- hydrogenated amorphous silicon, with 10% H (modelled as H12Si108), reaction Si-Si + HBr → Si-Br + H-Si of one molecule with one Si-Si bond, at one 2.33 Å bond picked for a low transition state, with the attacked Si bonded to 4 Si, and the leaving Si to 4 Si at angles of 89°, 111° and 134° to the bond: r2SCAN+rVV10 (remark: not checked against measurements; a learned potential made the glass; some cells of the glass have a lower form) E(pre-reaction complex) − E(empty glass) − E(free molecule) -0.43 eV
- amorphous SiO2 surface with a coverage of 4.1 OH/nm², etch step (*O)2SiF2 + H(g) → (*O)SiHF2 + *O• (H• breaking the Si-O back bond, from the Si side; once the site has reacted with 1 HF), site with one Si having initial d(Si–F) = 1.57, 1.58 Å and d(Si–O) = 1.60, 1.61 Å, breaking the 1.61 Å bond, cell area 1.45 nm²: r2SCAN+rVV10 (remark: one patch of a glass that a learned potential made; one site of one small amorphous model; the surface is metastable, as it has a lower form) ZPE correction to the reactant adsorption energy 0.05 eV
- fluorinated (110) surface of rutile TiO2 carrying 5.2 F/nm² in terminal positions and 5.2 F/nm² in bridging positions, etch step *TiF2 + *O + HF(g) + H2O(g) → *TiF2-F + *O-H + H2O(g) (HF splitting its H-F bond over TiF2 and O, with H2O as the proton's relay), before the step, one Ti at the site has bonded neighbors O at 1.86, 1.90, 1.90, 2.02 Å and F at 1.97, 1.97 Å, simulation cell area 1.15 nm²: rev-vdW-DF2//r2SCAN+rVV10 (remark: not checked against measurements; an adsorbed atom ends beneath the surface; other bonds change too; sensitive to the slab's thickness; the surface is metastable, as it has a lower form) reaction energy ΔE = E(separated products) − E(separated reactants), best site found -1.06 eV
- the reaction SiH3N(CH3)2* → SiH2N(CH3)2* + H* on Si-terminated NiSi2(111) precovered with 3.5 N(CH3)2 per nm², 1.15 nm² cell: rev-vdW-DF2 transition-state Si–H bond length for the bond being broken 1.75 Å, absolute value of the transition-state imaginary frequency, frozen slab 304 cm⁻¹, net atomic Bader charges summed over the adsorbate in the transition state -0.28 e, ZPE correction to Ea,fwd -0.06 eV